{"formula": "clean Ir(111)", "case": "Cl atom (bonded to 3 Ir of the surface) of the adsorbed product of the step MoCl5 → MoCl4* + Cl*, at a coverage of 0.98/nm²", "xc": "RPBE ΔSCF on r2SCAN+rVV10 geometries", "remark": "not checked against measurements; the product may have lower forms", "ΔBE(Cl 2p3/2) vs. Cl bonded to H in HCl(g) (adsorbate-free surface work function Φ added) [eV]": -3.29}
{"formula": "α-tin monoxide", "sg": "No. 129", "case": "F-Na pair (F_O–Na_Sn), charge 0, atom: F with 1 Na at 2.22 Å, 3 Sn at 2.33 to 2.39 Å and 4 O at 2.62 to 2.77 Å, part of the defect", "xc": "r2SCAN ΔSCF", "remark": "such values missed their lab check, which had only other elements", "F 1s core-level shift with respect to F_O in the +1 charge state [eV]": -0.36, "initial-state F 1s binding-energy shift with respect to the F_O defect with charge +1 [eV]": -0.56, "final-state contribution to the F 1s core-level shift relative to F on the O site in charge state +1 [eV]": 0.20}
{"formula": "Cu in place of one Ti atom 5.1 Å below the Si/Ti-terminated Ti5Si3(0001) surface", "xc": "RPBE on rescaled rev-vdW-DF2 geometries", "remark": "the same calculation in rev-vdW-DF2 missed its lab check on pure metals", "E_f(Cu_Ti) with respect to solid Cu and Ti [eV]": 1.82}
{"formula": "α-cristobalite SiO2(101) with 4.9 single silanols per nm²", "case": "W atom (in F4HO2W; bonded to 4 F and O, and to O of the surface) of the adsorbed product of the step O-WF5* + H2O2 → O-WF4(OOH)* + HF (earlier: WF6 binds at O-H and loses F as HF), coverage 0.61 per nm²", "xc": "PBEsol ΔSCF on r2SCAN+rVV10 geometries", "remark": "not checked against measurements; the product may have lower forms; less sure, as electrons probably drifted into a level that the hole pulls down; less sure for a transition metal in a compound", "W 4f7/2 chemical shift referenced to the tungsten atom bonded to 6 F in the free WF6 molecule [eV]": -2.93}
{"formula": "bixbyite In2O3", "sg": "Ia-3", "case": "Ge on In's site next to Si on In's site, charge +2, C1 symmetry, local vibrational mode: the 4th highest of 5 found about its light atoms, mainly a stretch of O-Si", "xc": "r2SCAN", "remark": "its lab check passed, but had no case like this", "ν_harm [1/cm]": 701, "harmonic wavenumber for ²⁸Si → ³⁰Si isotopic substitution at the Si atom of the defect [1/cm]": 698}
{"formula": "(10-10) surface of fluorinated wurtzite-type ZnO, 11.9 F atoms/nm²", "case": "ligand transfer F* + SiI(CH3)3 → I* + SiF(CH3)3, which hands I to a top Zn atom (originally bonded to 4 F and 1 O), simulation cell with a 1.34 nm² cross-section parallel to the surface", "xc": "transition-state theory on HSE06-D3(BJ)//r2SCAN+rVV10", "remark": "r2SCAN+rVV10 missed its lab check on barriers; a higher saddle may lie on the way; the surface is metastable, as it has a lower form", "log10 of the kinetic constant in s⁻¹ for the adsorbed molecule passing over the barrier at 150 °C": 8.4, "log10 of the kinetic constant in s⁻¹ for the adsorbed molecule passing over the barrier at 250 °C": 9.3, "log10 of the kinetic constant in s⁻¹ for the adsorbed molecule passing over the barrier at 350 °C": 9.8}
{"formula": "a-In-Ga-O (cation ratio In:Ga = 2:1)", "case": "O atom (bonded to 3 In and 1 Ga; 3.21 Å from the defect) at an O vacancy (charge +2; the missing O was bonded to 3 In; nearest metals In at 2.2 Å, In at 2.3 Å, In at 2.5 Å, In at 3.4 Å and In at 3.4 Å)", "xc": "r2SCAN", "remark": "not checked against measurements; a learned potential made the glass; without the cell's charged background, about 0.2 eV higher per unit of positive charge; with the core hole its sign may differ", "initial-state chemical shift of the O 1s binding energy from its mean in the defect-free film [eV]": 0.76, "O 1s binding energy shift in the initial-state approximation, relative to the same atom without the defect [eV]": 0.17}
{"formula": "baddeleyite (zirconia)", "case": "substitutional Pt on the Zr site (Pt_Zr), net spin moment: 2 μB for charge +2, 1 μB for charge +1", "xc": "HSE06 + one-dimensional multiphonon theory", "remark": "the same atoms are lower as another defect; the host also self-traps holes; other routes probably dominate; such values missed their lab check badly, and real capture can be far faster", "hole-capture cross section of the +1 charge state at 300 K, direct multiphonon process [cm²]": 3.1e-20, "hole-capture cross section of the +1 charge state at 150 K, direct multiphonon process [cm²]": 3.1e-21, "hole-capture cross section of the +1 charge state at 450 K, direct multiphonon process [cm²]": 1e-19, "nonradiative hole capture coefficient at 300 K, direct multiphonon emission, for a centre initially in charge state +1 [cm³/s]": 2e-13, "Ea of the hole-capture cross-section σp(T) around 300 K (initial charge state q = +1) [eV]": 0.08}
{"formula": "Pt at the Mo(110)/TiN(111) coincidence interface with Ti-terminated TiN", "case": "solute at the most compressed of the Mo sites, 0.98 nm² of interface per solute, matching 14:13 surface unit cells, rotated 0.8°, TiN at 0.2% and -2.7% strain", "xc": "r2SCAN", "remark": "not checked against measurements; an idealized interface, with no sites tried inside the TiN", "segregation energy relative to a substitutional site in bulk Mo (negative = favorable segregation) [eV]": -0.04}
{"formula": "amorphous In-Ga-Zn-O (In:Ga:Zn = 1:1:4)", "case": "Ga atom (bonded to 4 O; 3.66 Å from the defect) at interstitial H (charge -1; as a hydroxyl; nearest metals Zn at 2.4 Å, Ga at 2.6 Å, Zn at 2.6 Å, Ga at 2.7 Å and Zn at 2.8 Å)", "xc": "r2SCAN", "remark": "not checked against measurements; a learned potential made the glass; the structure isn't a minimum in HSE06; it may ionize in a larger cell; metals trap two of the electrons, and in HSE06 such forms are almost never as stable as charge +1; includes a lasting rearrangement of the glass; without the cell's charged background, about 0.2 eV higher per unit of positive charge; with the core hole its sign may differ", "initial-state chemical shift of the Ga 1s binding energy from its mean in the defect-free film [eV]": 0.24, "Ga 1s binding energy shift in the initial-state approximation, relative to the same atom without the defect [eV]": 0.05}
{"formula": "SiO2-on-silicon system with (111) substrate orientation", "case": "O dangling bond (backed by one Si) (charge +1; 4.2 Å into the amorphous SiO2 from the interface; nearest its centre are O at 0.0 Å, Si at 1.6 Å and Si at 1.6 Å) in a stack", "xc": "PBEsol on HSE06 geometries", "remark": "atoms' shifts narrowly missed their lab check; one small model of the interface; atoms move off their sites; the defect has rebonded away from its first site", "initial-state O 1s binding energy shift due to the defect, for a single atom 0.0 Å from the defect centre [eV]": 0.36, "defect-induced chemical shift of the silicon 2p binding energy (initial state, one atom, lower-valued of 2 environments at 1.6 Å from the defect centre) [eV]": 0.47, "defect-induced ΔEB(Si 2p) (initial state, one atom 1.6 Å from the defect center, higher of 2 distinct values there) [eV]": 0.68, "initial-state O 1s binding energy shift due to the defect, for a single atom 2.6 Å from the defect centre [eV]": 0.18, "initial-state contribution to the defect-induced O 1s binding-energy shift ΔEB, averaged over 2 atoms 2.7 Å from the defect center (algebraically lower of 2 distinct shifts at that distance) [eV]": 0.16, "defect-induced ΔEB(O 1s) (initial state, one atom 2.7 Å from the defect center, higher of 2 distinct values there) [eV]": 0.21}
{"formula": "wurtzite AlN", "sg": "P63mc", "case": "Mo on Al's site, charge +3", "xc": "r2SCAN + T-matrix", "remark": "not checked against measurements; the defect's scattering is probably a little low; a charged defect's resonance can depend on the cell's size", "lowest phonon scattering resonance frequency (sharp or broad) from phase-shift analysis [THz]": 4.9}
{"formula": "amorphous In-Ga-Zn oxide (In:Ga:Zn = 2:1:3)", "case": "O atom (bonded to 2 Ga and 1 Zn at 1.83 to 1.89 Å), defect-free, quenched sample 6", "xc": "HSE06 on r2SCAN geometries", "remark": "such values missed their lab check; a learned potential made the glass", "NQCC C_Q for ¹⁷O [MHz]": 5.36}
{"formula": "reaction CH3C* → CH3* + C* on Al-terminated D023-ZrAl3(110)", "xc": "rev-vdW-DF2", "remark": "this method missed its lab check", "ETS − EIS, with the adsorbed reactant as initial state [eV]": 1.36}
{"formula": "beta-silicon nitride", "case": "C-C pair (C_Si–C_Si), N↑ − N↓ equivalent to 0 μB at q = 0 and 1 μB at q = -1, higher-lying local minimum at q = -1", "xc": "DD-r2SCAN", "remark": "one charge is never the lowest (negative U); the pair isn't bound at some charges; such values missed their lab check", "relaxation energy in charge state 0, from the equilibrium geometry of charge state -1 [eV]": 1.22, "electron–phonon coupling strength (Huang–Rhys factor) in charge state 0, from the geometry of charge state -1": 12, "effective phonon frequency ħΩ for charge state 0 in the 0/-1 configuration coordinate diagram [meV]": 93, "relaxation energy in charge state -1, from the equilibrium geometry of charge state 0 [eV]": 0.86, "electron–phonon coupling strength (Huang–Rhys factor) in charge state -1, from the geometry of charge state 0": 9.7, "effective phonon frequency ħΩ for charge state -1 in the 0/-1 configuration coordinate diagram [meV]": 80}
{"formula": "diamond cubic silicon", "sg": "No. 227", "case": "As-Ni pair (As_Si–Ni_i), net spin moment: 0 μB for charge +1, 1 μB for charge 0", "xc": "HSE06 + one-dimensional multiphonon theory", "remark": "the pair isn't bound at some charges; depends on the cell's size; from an extrapolated curve; such values missed their lab check badly, and real capture can be far faster", "σn (direct multiphonon, 300 K, q = +1) [cm²]": 1.3e-14, "σn (direct multiphonon, 150 K, q = +1) [cm²]": 2.2e-14, "σn (direct multiphonon, 450 K, q = +1) [cm²]": 9.8e-15, "electron capture coefficient Cn at 300 K by direct multiphonon capture, initial charge state +1 [cm³/s]": 2.8e-07, "Eσ for electron capture near 300 K, initial charge state q = +1 [eV]": -0.02}
{"formula": "a-InGaZnO4 (cooling rate 3 K/ps)", "case": "O atom (neighbours Ga at 1.77 Å (which has 3 O), Zn at 1.96 Å (4 O), In at 2.19 Å (5 O); 3.48 Å from the defect) at an O vacancy (charge +2; the missing O was bonded to 1 Ga and 2 Zn; nearest metals Zn at 2.2 Å, Ga at 2.7 Å, Zn at 2.8 Å, Zn at 3.0 Å and Ga at 3.5 Å), broadening width 1 eV, energies corrected to reproduce the experimental peak in ZnO", "xc": "LAK with a full core hole on r2SCAN geometries", "remark": "such values missed their lab check; a learned potential made the glass; includes a lasting rearrangement of the glass", "O K-edge onset energy (σ = 0.25 Mb) [eV]": 531.39, "centroid energy of the O K-edge absorption spectrum between 528 and 548 eV [eV]": 538.51, "oxygen K-edge absorption peak energy (1st of 5 peaks) [eV]": 532.8, "position of the 2nd of 5 oxygen K-edge absorption peaks [eV]": 535.1, "oxygen K-edge NEXAFS peak position (3rd peak out of 5) [eV]": 537.2, "O K-edge XAS peak position (4th of 5 peaks) [eV]": 538.8}
{"formula": "a shorted capacitor of wurtzite Al0.86B0.14N (0001) between N-ended MoN(0001) electrodes", "case": "8 cation planes thick, ordered alloy with zigzag chains of the rarer cation, NiAs-type MoN strained to fit the film, abrupt single-domain model, planes counted from the interface that the polarization points away from", "xc": "r2SCAN+rVV10", "remark": "not checked against measurements; the electrode is strained by up to 6.4%; an electrode reconstructed", "cation ⟨q_Bader⟩ in cation layer 7 [e]": 2.37, "cation ⟨q_Bader⟩ in cation layer 8 [e]": 2.38}
{"formula": "a bilayer of SnSSe (S-Sn-Se from the bottom) on ZrSe2 in AbC BcA stacking", "case": "sites lettered from the bottom, anions in capitals, strained to a common lattice", "xc": "HSE06 on r2SCAN+rVV10 geometries", "remark": "not checked against measurements", "VBM at Γ relative to the vacuum level above [eV]": -5.864, "VBM weight on layer 1 from the bottom [%]": 100, "VBM weight on layer 2 from the bottom [%]": 0.00, "conduction band edge at M with respect to the vacuum level above the slab [eV]": -4.984, "proportion of the conduction-band-edge state localised in layer 1 from the bottom [%]": 24, "proportion of the conduction-band-edge state localised in layer 2 from the bottom [%]": 76}
{"formula": "bare hexagonal La2O3(0001) surface", "case": "reacted MoF6 (split into F5MoO (with O from the slab, on La) and F (on La)), at a coverage of 0.83/nm²", "xc": "r2SCAN on r2SCAN+rVV10 geometries", "remark": "other products may be lower", "ΔE_vac relative to the adsorbate-free surface [eV]": 0.40}
{"formula": "amorphous In-Ga-Zn-O (In:Ga:Zn = 4:1:1)", "case": "O atom (bonded to 3 In and 1 Zn; 2.81 Å from the defect) at an O vacancy (charge 0; the missing O was bonded to 2 In, 1 Ga and 1 Zn; nearest metals Zn at 1.7 Å, Ga at 2.0 Å, In at 2.4 Å, In at 2.6 Å and Ga at 3.2 Å)", "xc": "HSE06 on r2SCAN geometries", "remark": "such values missed their lab check; a learned potential made the glass", "NQCC C_Q for ¹⁷O [MHz]": 4.98}
{"formula": "Si0.5Ge0.5(100), with OH on each dimer's Si and H on its Ge, on alternate sides of the row", "case": "Si atom (in SiH3; bonded to 3 H, and to Si of the surface) of reacted Si2H6 (split into SiH3 (on Si) and H4OSi (with OH from the slab, with no bond to the surface)), coverage 0.82 per nm²", "xc": "r2SCAN on r2SCAN+rVV10 geometries", "remark": "one random arrangement of the alloy; other products may be lower", "Bader effective charge of silicon in the ground state [e]": 1.89, "Bader charge of Si with the core hole (hole charge included) [e]": 0.85, "core-hole-induced increase in the adsorbate's Bader electron count (overestimates CT)": 0.81}
{"formula": "NiAl", "sg": "Pm-3m", "case": "Sb migration by the vacancy mechanism, on Al's site, paired with a vacancy of Al", "xc": "r2SCAN", "remark": "in the lowest pair an atom of Ni has filled the Al vacancy and left its own site empty", "Bader charge of Sb in the lowest-energy configuration [e]": -0.11, "local magnetic moment on Sb in the most stable configuration [Bohr magnetons]": 0, "ground-state relaxation volume [Å3]": 0.4, "shortest Sb–Ni interatomic distance in the most stable configuration [angstrom]": 2.50, "shortest Sb–Al interatomic distance in the most stable configuration [angstrom]": 2.86}
{"formula": "amorphous SiBCN with 8 at.% H (Si28B24N54C8H10 model)", "case": "reaction Si-C + CH3OH → Si-OCH3 + H-C of one molecule with one Si-C bond, one representative site, d(Si–C) = 1.9 Å, attacked Si bound to 3 N + 1 C, leaving C to 2 B + 2 Si, ∠Si–C–X = 99°, 107°, 119°", "xc": "PBE0-D3(BJ) on r2SCAN+rVV10 geometries", "remark": "barely checked against measurements; the glass is a bond-switching model; other bonds change too; this glass's gap and easiest reactions may be those of defects; probably about 0.2 eV too low, to judge by coupled cluster on molecules; the highest of 2 saddles; includes the molecule's move from another atom, where it may react more easily", "barrier height from the molecule's lowest-energy configuration adjacent to the bond [eV]": 7.02}